Computed values

HISS run on H4 Pd1 Rb2 [#136], (100) facet, 8.7 Å thin film finished: computed smallest direct gap = 4.515 eV
HISS run on Ir1 Pt1, slab cut parallel to the (001) plane, ~8 Å thick finished: computed band gap = 0.00 eV
DFT-PBEsol run on Al1 Mn1 Si1 [#107], (110) facet, 10.6 Å thin film finished: work function = 4.48 eV
DFT-PBEsol run on Al2 Au4 Cu1 Mg1 [#166] finished: lowest optical phonon at the zone centre (negative if imaginary) = 42.15 cm⁻¹
rigid-ion Morse (force field) run on BaGeO3 [P212121], (100) surface, 9.1 Å film finished: surface energy = 1.01 J/m²
PET-OMat-S+D3(BJ) (machine-learned potential) run on Ga2 In1 Se1 Te2 [#8] finished: volume = 30.0 Å³ per atom
SG4 run on Ca1 O8 V2 Zr1 [#119], (100) facet, 3.5 Å thin film finished: electron affinity = 4.04 eV
DFT (r2SCAN) run on Rh3 Si1 Y2 [#166], neutral Y_Rh defect, 24 atoms/cell finished: density of states within about 0.4 eV of the Fermi level = 0.507 states/eV per atom
PET-MAD-S 1.6 (machine-learned potential) run on Pt7 Sc4 Zn1 [#1], closely spaced dopants finished: interaction energy of the pair (negative for attraction) = 0.020 eV
DFT (r2SCAN) run on Ga1 Ti3 Zn2 [#123], (110) facet, 7.9 Å thin film finished: mean distance to the nearest neighbour = 2.711 Å, distance between the film's outermost nuclei = 6.196 Å, shortest distance between two atoms = 2.691 Å
hybrid DFT (HSE06) run on WIr3 [Pm-3m], (111) surface, 6.7 Å film (remark: doubtful: it includes the strain energy of another functional's geometry) finished: surface energy = 2.74 J/m²
hybrid DFT (HSE06) run on Ge1 Mo1 Zr1 [#62], (100) facet, 10.5 Å thin film finished: density of states within about 0.2 eV of the Fermi level = 0.453 states/eV per atom